Relaxed structures from a DFT study of these cases, among others:
- MoO2Cl2 adsorbed on a full inhibitor layer of (dimethylamino)dimethyl(octyl)silane (bound by SiMe2(nOct)(NMe2) → SiC12H28N* + ½ H2; 2.6 per nm²) on bare Mo(110)
- the reaction MoO2Cl2 → MoOCl2* + O* at a full inhibitor layer of (dimethylamino)dimethyl(octyl)silane (bound by SiMe2(nOct)(NMe2) → SiC12H28N* + ½ H2; 2.6 per nm²) on bare Mo(110)
- the reaction [C12H28NSi]* + MoO2Cl2 → Cl* + [C12H28NSi]MoO2Cl* at a full inhibitor layer of (dimethylamino)dimethyl(octyl)silane (bound by SiMe2(nOct)(NMe2) → SiC12H28N* + ½ H2; 2.6 per nm²) on bare Mo(110)
- the reaction MoO2Cl2 → MoO2Cl* + Cl* at a full inhibitor layer of (dimethylamino)dimethyl(octyl)silane (bound by SiMe2(nOct)(NMe2) → SiC12H28N* + ½ H2; 2.6 per nm²) on bare Mo(110)
- MoO2Cl2 adsorbed on a full inhibitor layer of (dimethylamino)dimethyl(octyl)silane (bound by SiMe2(nOct)(NMe2) → SiC12H28N* + ½ H2; 2.6 per nm²), less one molecule per cell, on bare Mo(110)
- the reaction MoO2Cl2 → MoO2Cl* + Cl* at a full inhibitor layer of (dimethylamino)dimethyl(octyl)silane (bound by SiMe2(nOct)(NMe2) → SiC12H28N* + ½ H2; 2.6 per nm²), less one molecule per cell, on bare Mo(110)
- the reaction MoO2Cl2 → MoOCl2* + O* at a full inhibitor layer of (dimethylamino)dimethyl(octyl)silane (bound by SiMe2(nOct)(NMe2) → SiC12H28N* + ½ H2; 2.6 per nm²), less one molecule per cell, on bare Mo(110)
- the reaction MoO2Cl2 → MoO2Cl2* (between the inhibitors) at a full inhibitor layer of (dimethylamino)dimethyl(octyl)silane (bound by SiMe2(nOct)(NMe2) → SiC12H28N* + ½ H2; 2.6 per nm²), less one molecule per cell, on bare Mo(110)

They can include metastable forms and reference structures, such as a clean host or a free molecule. Learned potentials proposed many of the starting structures, and made any amorphous part.

A slab (C48Cl2H112Mo89N4O2Si4, net moment 0.8 μB), relaxed in r2SCAN+rVV10 with the first 44 atoms held:
261
Lattice="12.9631 0 0 -6.1003 11.8623 0 0 0 32.5" pbc="T T F"
Mo 6.482 0 6
Mo 9.15 0.539 6
Mo 11.819 1.078 6
Mo 1.525 1.618 6
Mo 4.194 2.157 6
Mo 6.863 2.696 6
Mo 9.532 3.235 6
Mo -0.762 3.774 6
Mo 1.906 4.314 6
Mo 4.575 4.853 6
Mo 7.244 5.392 6
Mo -3.05 5.931 6
Mo -0.381 6.47 6
Mo 2.288 7.01 6
Mo 4.957 7.549 6
Mo 7.625 8.088 6
Mo -2.669 8.627 6
Mo 0 9.166 6
Mo 2.669 9.706 6
Mo 5.338 10.245 6
Mo -4.957 10.784 6
Mo -2.288 11.323 6
Mo 0 0 8.223
Mo 2.669 0.539 8.223
Mo 5.338 1.078 8.223
Mo 8.007 1.618 8.223
Mo 10.676 2.157 8.223
Mo 0.381 2.696 8.223
Mo 3.05 3.235 8.223
Mo 5.719 3.774 8.223
Mo 8.388 4.314 8.223
Mo -1.906 4.853 8.223
Mo 0.763 5.392 8.223
Mo 3.431 5.931 8.223
Mo 6.1 6.47 8.223
Mo 8.769 7.01 8.223
Mo -1.525 7.549 8.223
Mo 1.144 8.088 8.223
Mo 3.813 8.627 8.223
Mo 6.482 9.166 8.223
Mo -3.813 9.706 8.223
Mo -1.144 10.245 8.223
Mo 1.525 10.784 8.223
Mo 4.194 11.323 8.223
Mo 4.169 2.176 10.428
Mo 9.52 3.245 10.438
Mo 4.596 4.836 10.437
Mo 7.598 8.109 10.426
Mo -0.016 9.175 10.432
Mo 2.686 9.697 10.447
Mo -4.935 10.766 10.434
Mo 9.147 0.532 10.468
Mo 11.809 1.059 10.47
Mo 1.517 1.597 10.469
Mo 6.883 2.696 10.472
Mo -0.744 3.769 10.458
Mo 1.906 4.327 10.488
Mo 7.244 5.406 10.465
Mo 9.891 5.923 10.458
Mo -0.389 6.461 10.469
Mo 2.275 6.986 10.465
Mo 4.949 7.528 10.464
Mo -2.652 8.625 10.471
Mo 5.339 10.263 10.483
Mo -2.287 11.337 10.464
Mo 0.361 11.857 10.455
Mo 2.685 0.542 12.563
Mo 5.392 1.048 12.597
Mo 8.031 1.636 12.626
Mo 10.656 2.103 12.57
Mo 0.403 2.707 12.609
Mo 3.081 3.252 12.569
Mo 5.705 3.797 12.573
Mo -1.93 4.867 12.574
Mo 3.397 5.996 12.648
Mo 6.117 6.471 12.569
Mo 8.812 6.983 12.591
Mo -1.512 7.565 12.627
Mo 1.112 8.034 12.553
Mo 3.825 8.64 12.588
Mo 6.507 9.191 12.563
Mo -3.83 9.727 12.575
Mo 1.502 10.791 12.562
Mo -0.03 0.063 12.656
Mo 8.332 4.256 12.74
Mo -1.197 10.191 12.724
Mo 0.765 5.276 12.791
Mo 4.189 11.215 12.767
C 6.86 0.463 14.312
C -2.735 6.43 14.323
C 2.656 7.507 14.322
C -0.737 1.525 14.362
H 1.623 8.013 14.438
H 11.213 2.068 14.462
H -2.182 5.442 14.516
H 1.315 11.329 14.488
H 3.315 8.327 14.698
H 7.573 1.179 14.788
H -0.055 2.314 14.762
H -2.053 7.15 14.827
H 3.116 3.906 15.047
H 5.004 8.853 15.002
H 6.5 9.798 14.994
H 1.616 2.97 15.102
N 8.333 4.404 15.122
H 6.251 4.756 15.12
H 6.615 7.137 15.061
N -1.215 10.358 15.115
H -3.234 10.966 15.1
H 3.347 1.292 15.153
H -2.994 9.217 15.195
N 1.367 5.078 15.273
N 4.752 10.953 15.282
H 9.036 2.44 15.403
H 6.722 3.076 15.396
H -0.669 8.333 15.392
C 2.127 3.837 15.525
C 5.51 9.703 15.465
C -2.614 10.186 15.544
Si 5.537 0.12 15.594
H 10.276 3.67 15.558
C 6.976 4.113 15.624
H -0.495 4.161 15.641
Si 8.866 6.072 15.579
H 0.644 9.471 15.602
H 4.768 5.694 15.728
H 2.911 9.999 15.664
H 4.591 2.364 15.751
C 9.235 3.444 15.784
Si 2.432 6.437 15.836
C 7.406 7.202 15.816
H 7.765 8.234 15.807
C -0.417 9.317 15.792
Si 11.91 0.455 15.867
C 4.179 1.358 15.86
H -0.475 5.903 15.915
C 0.101 4.987 16.038
H 2.909 11.735 15.963
C 3.502 10.829 16.057
H -4.92 11.227 16.063
C 4.103 5.985 16.542
H 5.664 9.467 16.526
H 2.271 3.666 16.599
H -2.714 10.217 16.637
H 6.904 4.256 16.712
H 6.968 7.007 16.802
C -5.631 11.679 16.757
H 3.799 1.252 16.878
H 9.099 3.464 16.87
H 4.466 6.977 16.856
H -0.592 9.329 16.873
H 1.647 1.618 16.992
H 9.903 1.437 17.07
H 0.281 4.812 17.104
H -2.417 7.959 17.1
H 3.698 10.645 17.125
C 10.974 1.345 17.223
H 7.572 1.702 17.155
H 0.524 7.488 17.166
H 4.494 4.022 17.346
H -2.418 5.408 17.31
C 9.634 6.011 17.291
C 1.588 7.291 17.275
H 1.03 11.049 17.284
C 0.23 11.796 17.297
H 11.369 2.349 17.399
H 6.99 10.869 17.412
H 2.089 8.239 17.498
C 1.155 0.878 17.628
C 4.205 5.007 17.73
C -3.029 7.412 17.826
C 6.881 1.241 17.871
H -3.959 7.985 17.916
H 6.067 1.966 18.009
H 8.945 5.503 17.982
H -0.532 11.4 17.983
H -3.225 11.508 18.097
H 11.113 0.795 18.16
H 0.412 1.433 18.209
H 3.234 4.857 18.213
H 1.704 6.65 18.156
H 6.151 5.718 18.356
H 6.048 8.702 18.471
C 2.164 0.298 18.618
H 3.51 1.995 18.724
C 5.194 5.439 18.815
H 7.632 9.297 18.909
O -1.528 4.128 18.998
H -1.283 7.062 19.032
H 4.347 7.417 19.048
H -1.995 9.564 18.978
H 8.436 0.344 19.056
H 8.904 2.783 19.099
C 7.61 1.055 19.197
C -2.303 7.44 19.166
O 1.309 4.29 19.252
C 6.678 8.963 19.33
H -4.471 11.513 19.324
C 2.909 1.369 19.401
H 5.407 4.582 19.467
H 5.964 11.017 19.5
H 7.487 6.981 19.586
C 4.665 6.578 19.681
H 2.175 2.044 19.839
C 8.15 2.356 19.774
H 7.331 3.084 19.825
C -2.284 8.845 19.76
H 0.271 9.772 19.75
H 6.929 0.588 19.92
H -2.785 6.748 19.867
H -3.307 9.117 20.046
H 4.522 0.104 20.072
Mo -0.185 4.033 20.052
H 0.418 8.066 20.149
C 6.044 10.111 20.106
H 3.755 6.226 20.182
C 6.925 7.716 20.176
C 3.8 0.811 20.501
H 5.041 9.859 20.454
H 2.652 10.195 20.508
H 5.238 2.415 20.614
C 0.123 9.039 20.558
C 5.656 7.071 20.735
H 2.828 8.479 20.889
H 7.581 7.983 21.013
C -1.349 9.023 20.95
H 6.644 10.366 20.983
H 9.599 1.458 21.073
Cl -0.238 1.997 21.141
H 9.994 3.941 21.066
H 3.178 0.228 21.192
C 8.774 2.176 21.153
H 3.093 3.487 21.165
H 7.667 4.767 21.205
C 4.541 1.892 21.283
C 2.506 9.444 21.291
H 5.945 6.227 21.369
H 5.151 7.78 21.397
H -1.586 9.965 21.456
H -1.524 8.225 21.681
C 1.047 9.389 21.716
H 8.033 1.724 21.826
C 9.295 3.472 21.766
Cl -0.345 5.47 21.844
C 3.617 2.916 21.939
H 5.161 1.419 22.055
C 8.205 4.479 22.115
H 9.478 6.235 22.141
H 3.166 9.7 22.122
H 0.747 10.357 22.135
H 5.137 4.414 22.296
H 2.84 2.39 22.505
H 0.918 8.652 22.515
H 9.872 3.242 22.668
H 7.467 3.999 22.768
C 8.758 5.727 22.788
C 4.363 3.879 22.85
H 7.966 6.437 23.036
H 3.691 4.62 23.285
H 4.856 3.349 23.669
H 9.281 5.473 23.713

A slab (C48Cl2H112Mo89N4O2Si4), relaxed in r2SCAN+rVV10 with the first 44 atoms held:
261
Lattice="12.9631 0 0 -6.1003 11.8623 0 0 0 32.5" pbc="T T F"
Mo 6.482 0 6
Mo 9.15 0.539 6
Mo 11.819 1.078 6
Mo 1.525 1.618 6
Mo 4.194 2.157 6
Mo 6.863 2.696 6
Mo 9.532 3.235 6
Mo -0.762 3.774 6
Mo 1.906 4.314 6
Mo 4.575 4.853 6
Mo 7.244 5.392 6
Mo -3.05 5.931 6
Mo -0.381 6.47 6
Mo 2.288 7.01 6
Mo 4.957 7.549 6
Mo 7.625 8.088 6
Mo -2.669 8.627 6
Mo 0 9.166 6
Mo 2.669 9.706 6
Mo 5.338 10.245 6
Mo -4.957 10.784 6
Mo -2.288 11.323 6
Mo 0 0 8.223
Mo 2.669 0.539 8.223
Mo 5.338 1.078 8.223
Mo 8.007 1.618 8.223
Mo 10.676 2.157 8.223
Mo 0.381 2.696 8.223
Mo 3.05 3.235 8.223
Mo 5.719 3.774 8.223
Mo 8.388 4.314 8.223
Mo -1.906 4.853 8.223
Mo 0.763 5.392 8.223
Mo 3.431 5.931 8.223
Mo 6.1 6.47 8.223
Mo 8.769 7.01 8.223
Mo -1.525 7.549 8.223
Mo 1.144 8.088 8.223
Mo 3.813 8.627 8.223
Mo 6.482 9.166 8.223
Mo -3.813 9.706 8.223
Mo -1.144 10.245 8.223
Mo 1.525 10.784 8.223
Mo 4.194 11.323 8.223
Mo 1.514 1.612 10.448
Mo 4.165 2.158 10.434
Mo -0.779 3.777 10.418
Mo 7.271 5.363 10.434
Mo 2.66 9.706 10.432
Mo -2.26 11.308 10.441
Mo 6.455 0.009 10.46
Mo 9.136 0.539 10.459
Mo 11.812 1.093 10.453
Mo 6.861 2.694 10.479
Mo 9.554 3.243 10.451
Mo 1.891 4.317 10.476
Mo 4.562 4.828 10.468
Mo -3.056 5.942 10.477
Mo -0.393 6.459 10.466
Mo 2.288 7.016 10.469
Mo 4.967 7.536 10.458
Mo 7.634 8.097 10.463
Mo -2.654 8.647 10.465
Mo 0.007 9.168 10.496
Mo 5.341 10.257 10.476
Mo -4.954 10.794 10.456
Mo 6.121 6.437 12.502
Mo 2.666 0.544 12.58
Mo 5.358 1.048 12.623
Mo 8.041 1.703 12.566
Mo 10.71 2.208 12.566
Mo 0.414 2.648 12.617
Mo 3.012 3.187 12.613
Mo 5.638 3.763 12.633
Mo 0.784 5.39 12.581
Mo 8.688 7.092 12.62
Mo -1.493 7.535 12.65
Mo 1.104 8.036 12.599
Mo -3.751 9.772 12.552
Mo 1.535 10.793 12.596
Mo 4.249 11.374 12.555
Mo 8.437 4.317 12.718
Mo -1.955 4.885 12.659
Mo 3.375 5.87 12.739
Mo 3.862 8.575 12.714
Mo 6.499 9.199 12.708
Mo 6.816 11.84 12.696
Mo -1.174 10.166 12.766
O 5.078 5.352 13.939
O 6.995 7.593 13.966
H 7.963 0.157 14.292
C 6.886 0.561 14.319
C 1.981 1.999 14.397
Cl 2.195 9.281 14.448
H 2.715 1.119 14.5
H 7.07 1.624 14.614
C -1.688 5.971 14.618
Mo 4.909 7.3 14.621
H -1.636 7.1 14.656
H 2.599 2.809 14.855
N 12.771 0.088 15.034
H 6.664 9.843 14.984
H 4.679 11.212 14.989
H -0.742 5.677 15.1
H 10.938 1.125 15.183
H 8.722 2.309 15.241
N 8.704 4.426 15.206
H 8.807 7.967 15.233
H -4.7 10.587 15.183
H 10.309 3.068 15.285
H 2.985 5.432 15.381
H -2.973 9.656 15.372
N -0.971 10.246 15.386
H -2.727 11.407 15.419
C 11.361 0.161 15.46
H -0.73 3.447 15.492
H 6.739 3.701 15.49
H 6.885 5.455 15.54
C 7.22 10.651 15.47
H 2.339 7.052 15.573
Si 0.769 1.48 15.719
C 9.285 3.145 15.652
C 3.246 6.45 15.723
C 7.371 4.527 15.832
Si 9.839 5.73 15.802
H 0.363 8.604 15.758
C -2.362 10.457 15.794
Si 0.034 11.678 15.835
H 4.366 1.583 15.967
H -1.353 8.265 15.953
C 8.891 7.315 16.102
C -0.579 9.011 16.105
C -0.224 2.931 16.307
Cl 4.859 8.91 16.388
H 11.258 0.01 16.543
H 7.878 7.142 16.47
H 7.101 10.48 16.544
C 5.099 1.14 16.643
H 8.974 0.646 16.712
H 9.281 3.062 16.746
H 0.49 3.642 16.745
H 4.181 4.076 16.808
H 7.439 4.482 16.929
H -3.539 7.87 16.878
H 1.831 10.258 16.872
H -2.466 10.427 16.891
H 5.769 1.947 16.957
H 2.784 3.036 16.985
H -4.084 11.638 17.005
H -0.942 2.656 17.081
H -0.518 9.188 17.187
C 1.265 11.148 17.159
C 1.582 0.74 17.253
H 4.585 0.78 17.537
H 2.435 1.363 17.513
C 3.42 3.743 17.522
C 8.332 0.395 17.564
H -2.106 4.28 17.62
C -2.589 5.256 17.561
H 5.853 5.988 17.626
Si 3.381 6.387 17.604
H 7.779 1.313 17.803
H -0.674 6.231 17.811
N 2.667 4.858 18.037
H -2.033 7.312 17.998
H 0.674 10.856 18.04
H 9.445 5.169 18.144
H 1.337 7.709 18.107
C -1.687 6.3 18.229
H 2.795 8.7 18.23
H 3.943 3.184 18.313
C 5.128 6.392 18.343
H 6.742 11.74 18.301
C 2.376 7.718 18.445
C 0.726 0.543 18.509
H 10.694 1.58 18.454
H 5.426 7.433 18.487
H 3.782 11.081 18.499
C 9.211 0.048 18.761
H 0.292 1.496 18.833
H 1.154 3.765 19.016
C 10.011 1.248 19.248
C 1.896 4.554 19.214
H -4.015 10.926 19.268
H 2.815 1.703 19.417
H 9.325 2.087 19.42
H 5.169 4.552 19.481
H 2.385 7.584 19.53
H 1.349 5.437 19.55
H 2.478 11.543 19.579
C -4.529 11.82 19.647
C 5.244 5.628 19.666
H 7.384 5.884 19.712
C -1.617 6.189 19.752
H -1.764 11.607 19.797
H 0.05 7.53 19.908
H -1.092 5.27 20.039
H 2.518 4.196 20.054
H -1.505 8.305 20.115
C 2.601 0.956 20.185
H 5.125 2.073 20.153
H -0.866 2.699 20.242
H -2.634 6.098 20.154
H 11.563 0.224 20.336
H 4.399 5.875 20.323
C 6.542 5.93 20.418
C -0.932 7.401 20.373
H 6.188 8.06 20.396
C 10.809 0.998 20.519
H -5.176 11.473 20.459
C 3.929 0.349 20.62
H 6.68 0.183 20.724
H 7.49 2.557 20.944
H 8.589 7.827 20.862
H 1.193 9.161 20.915
C 4.944 1.413 21.013
H 2.169 1.521 21.02
C 11.484 2.259 21.04
C 6.522 7.291 21.103
H 6.729 5.158 21.174
H 10.144 0.592 21.291
H 10.719 3.011 21.273
C 6.273 0.848 21.494
H -2.323 11.52 21.456
H 2.026 6.924 21.737
C 7.865 7.711 21.681
C 7.282 1.94 21.823
H 4.515 2.053 21.796
H 7.317 9.781 21.847
H 0.761 3.669 21.9
C -0.777 7.327 21.886
H 5.772 7.269 21.904
H 3.262 8.166 21.904
H 0.116 1.232 22.037
C 1.234 8.941 21.988
H -0.17 6.452 22.145
H -3.155 9.585 22.057
H 8.23 1.527 22.173
C 2.273 7.858 22.249
C -0.605 2.025 22.264
H 8.26 6.913 22.323
H -1.761 7.155 22.338
H -0.833 9.435 22.301
H 6.101 0.219 22.375
C -0.165 8.588 22.498
C 7.79 9.011 22.47
H 1.555 9.871 22.468
H 6.899 2.603 22.604
C 0.133 3.28 22.708
C -3.812 9.51 22.932
H -0.57 4.07 22.984
H -4.295 11.623 22.993
H 11.741 1.643 23.085
H 2.345 7.634 23.317
H 7.131 8.878 23.336
H 0.777 3.089 23.568
H -0.127 8.474 23.588
H -3.352 8.762 23.587
C -3.875 10.853 23.646
H -2.885 11.19 23.961
H -4.507 10.796 24.536

A slab (C48H112Mo88N4Si4), relaxed in r2SCAN+rVV10 with the first 44 atoms held:
256
Lattice="12.9631 0 0 -6.1003 11.8623 0 0 0 32.5" pbc="T T F"
Mo 6.482 0 6
Mo 9.15 0.539 6
Mo 11.819 1.078 6
Mo 1.525 1.618 6
Mo 4.194 2.157 6
Mo 6.863 2.696 6
Mo 9.532 3.235 6
Mo -0.762 3.774 6
Mo 1.906 4.314 6
Mo 4.575 4.853 6
Mo 7.244 5.392 6
Mo -3.05 5.931 6
Mo -0.381 6.47 6
Mo 2.288 7.01 6
Mo 4.957 7.549 6
Mo 7.625 8.088 6
Mo -2.669 8.627 6
Mo 0 9.166 6
Mo 2.669 9.706 6
Mo 5.338 10.245 6
Mo -4.957 10.784 6
Mo -2.288 11.323 6
Mo 0 0 8.223
Mo 2.669 0.539 8.223
Mo 5.338 1.078 8.223
Mo 8.007 1.618 8.223
Mo 10.676 2.157 8.223
Mo 0.381 2.696 8.223
Mo 3.05 3.235 8.223
Mo 5.719 3.774 8.223
Mo 8.388 4.314 8.223
Mo -1.906 4.853 8.223
Mo 0.763 5.392 8.223
Mo 3.431 5.931 8.223
Mo 6.1 6.47 8.223
Mo 8.769 7.01 8.223
Mo -1.525 7.549 8.223
Mo 1.144 8.088 8.223
Mo 3.813 8.627 8.223
Mo 6.482 9.166 8.223
Mo -3.813 9.706 8.223
Mo -1.144 10.245 8.223
Mo 1.525 10.784 8.223
Mo 4.194 11.323 8.223
Mo 4.167 2.174 10.432
Mo 9.518 3.251 10.435
Mo 4.596 4.835 10.436
Mo 7.599 8.108 10.432
Mo -0.015 9.179 10.436
Mo 2.679 9.687 10.441
Mo -4.935 10.764 10.436
Mo 9.148 0.53 10.466
Mo 11.815 1.067 10.456
Mo 1.516 1.591 10.471
Mo 6.883 2.697 10.474
Mo -0.748 3.763 10.453
Mo 1.902 4.322 10.486
Mo 7.248 5.408 10.47
Mo 9.895 5.928 10.459
Mo -0.384 6.461 10.47
Mo 2.278 6.99 10.461
Mo 4.951 7.528 10.465
Mo -2.649 8.627 10.472
Mo 5.339 10.259 10.478
Mo -2.286 11.337 10.471
Mo 0.361 11.858 10.457
Mo 2.683 0.544 12.58
Mo 5.387 1.058 12.608
Mo 8.027 1.655 12.623
Mo 10.656 2.101 12.562
Mo 0.396 2.7 12.619
Mo 3.074 3.238 12.569
Mo 5.7 3.803 12.572
Mo -1.934 4.868 12.572
Mo 3.399 5.98 12.639
Mo 6.119 6.481 12.575
Mo 8.818 6.998 12.613
Mo -1.498 7.583 12.624
Mo 1.127 8.037 12.562
Mo 3.842 8.643 12.609
Mo 6.502 9.176 12.574
Mo -3.833 9.728 12.58
Mo 1.498 10.796 12.569
Mo 12.93 0.039 12.663
Mo 8.336 4.274 12.746
Mo 0.757 5.276 12.746
Mo -1.198 10.199 12.747
Mo 4.17 11.232 12.669
C 6.882 0.502 14.328
C -2.666 6.462 14.336
C 2.697 7.474 14.317
C -0.754 1.465 14.354
H 11.127 1.856 14.461
H -2.085 5.478 14.494
H 1.657 7.952 14.459
H 1.371 11.387 14.504
H -0.163 2.37 14.666
H 3.365 8.303 14.685
H 7.588 1.245 14.775
H -1.944 7.202 14.762
H 2.806 3.574 15.12
H 3.408 1.373 15.238
N 8.403 4.492 15.163
H 6.377 5.028 15.234
N -1.151 10.395 15.171
H -3.195 10.914 15.239
H 6.909 7.373 15.279
H 6.46 9.637 15.292
H 8.973 2.475 15.377
H 6.68 3.296 15.362
N 1.349 5.074 15.423
H -0.537 8.39 15.402
H -2.867 9.189 15.393
H 1.207 2.967 15.523
H 10.297 3.612 15.499
H 0.758 9.559 15.542
Si 5.581 0.167 15.622
H 4.906 8.878 15.602
C 1.923 3.759 15.736
C 7.039 4.284 15.669
H 4.374 4.77 15.696
Si 9.043 6.11 15.667
C -2.517 10.186 15.683
N 4.908 10.982 15.721
C 9.251 3.457 15.766
H -0.607 4.417 15.761
Si 2.546 6.364 15.801
C -0.287 9.379 15.793
H 4.644 2.406 15.917
C 5.56 9.697 15.913
H 2.984 10.193 15.92
Si 12.082 0.504 15.963
C 4.223 1.398 15.964
H -0.38 6.154 15.981
C 0.078 5.18 16.143
H 4.942 6.359 16.073
C 7.67 7.302 16.059
H 9.188 0.067 16.193
H 8.095 8.303 16.173
C 4.173 5.625 16.345
H 1.535 0.681 16.357
H -5.041 10.868 16.379
C 3.603 10.983 16.361
C -5.335 11.859 16.731
H 2.213 3.672 16.796
H 7 4.344 16.768
H -2.555 10.266 16.781
H 9.149 3.466 16.855
H -0.404 9.385 16.883
H 3.829 1.243 16.974
H 10.217 1.794 17.033
H 7.207 7.025 17.014
H 5.848 9.518 16.964
H 7.514 1.835 17.124
H 0.875 7.703 17.129
H 0.201 5.024 17.227
H -1.907 7.718 17.183
C 11.249 1.565 17.277
H -2.261 5.157 17.284
C 1.884 7.323 17.274
H 1.148 11.151 17.265
C 0.31 11.852 17.318
H -1.187 2.512 17.435
C 9.897 5.896 17.355
H 3.658 10.804 17.45
H 2.534 8.177 17.486
C 4.33 5.256 17.831
C 6.915 1.32 17.884
H 5.074 4.456 17.92
C -2.491 7.19 17.946
H -0.409 11.401 18.017
H 6.072 1.989 18.098
H 9.171 5.469 18.063
H 5.005 7.3 18.065
H 11.233 1.033 18.232
H 3.405 4.825 18.23
H 1.866 6.699 18.173
H -3.304 7.875 18.222
C 0.735 0.045 18.264
H 2.86 0.247 18.515
H 0.46 1.058 18.578
H 6.799 11.258 18.648
C 4.78 6.439 18.707
H 8.889 2.951 18.757
H 8.581 0.444 18.894
H 6.788 5.691 18.903
H -0.82 6.217 18.872
H -0.332 8.671 18.882
H -3.827 10.493 18.862
C -4.065 11.559 18.982
C 7.78 1.156 19.129
C -1.589 6.947 19.155
H 3.973 6.77 19.368
H 1.623 9.892 19.447
C 6.013 6.131 19.546
H 6.863 8.099 19.468
C 8.419 2.452 19.613
H 3.376 2.329 19.706
C -0.894 8.194 19.693
H 4.767 0.293 19.785
H 7.194 0.693 19.932
H 10.798 3.757 19.925
H 7.653 3.146 19.983
H -2.168 6.469 19.955
H 2.514 8.482 19.978
H -1.641 8.93 20.021
H 5.034 2.69 20.119
C 6.583 7.362 20.235
H 3.879 10.57 20.242
H 5.773 5.361 20.292
C 2.042 9.405 20.334
H 10.117 1.384 20.361
C 1.945 0.058 20.462
H 1.6 1.096 20.538
C 4.124 2.213 20.499
H 8.528 6.492 20.517
H 0.707 7.047 20.55
C 4.414 0.729 20.725
C 9.491 2.229 20.674
H 5.803 7.838 20.842
C 0.052 7.877 20.847
H -4.124 8.909 20.85
C 10.395 3.434 20.895
H -4.94 11.314 20.93
H -0.035 4.604 21.03
C 3.103 10.297 20.962
C 7.792 7.056 21.106
H 9.81 4.281 21.277
C 0.928 9.038 21.312
H -2.564 10.713 21.276
H 2.668 11.223 21.344
C -2.862 11.767 21.257
H 5.25 0.634 21.429
H -0.862 2.267 21.467
H 0.306 9.921 21.513
H 9.031 1.926 21.622
H 3.534 4.017 21.559
H -0.533 7.505 21.693
C 8.46 8.299 21.678
C 3.658 2.948 21.75
C -1.411 3.14 21.842
H 3.589 9.79 21.799
H 7.49 6.392 21.926
C -0.46 4.317 21.996
H 2.7 2.566 22.108
H -2.634 7.323 22.152
H 7.708 8.913 22.188
H 3.042 0.178 22.299
H 1.387 8.766 22.27
H -0.981 5.191 22.394
H 4.381 2.833 22.562
C -3.37 7.966 22.637
H 0.368 4.086 22.669
H 11.155 2.851 22.822
H -2.851 8.862 22.985
H -3.743 7.432 23.515
